crystal & symmetry & method & remark & cell parameter along the c axis [Å] \\
\hline
SnO & Pmn21 & r2SCAN+rVV10 & doubtful & 4.001 \\